DFT results

1. a single Ta adatom at a close-packed step of Ni(100): r2SCAN+rVV10 (remark: the adatom is metastable, as it's lower once it enters or rearranges the surface) E(step foot) − E(terrace) -0.564 eV
2. single Ag adatom at a close-packed step of Rh(100): DFT-PBEsol E(step foot) − E(terrace) -0.309 eV
3. one Co adatom at the A step of Ir(111), the step with a square microfacet: RPBE E(step foot) − E(terrace) -1.055 eV
4. one Ni adatom at the A step of Al(111), the step with a square microfacet: RPBE (remark: the adatom is metastable, as it's lower once it enters or rearranges the surface) E(step foot) − E(terrace) -1.015 eV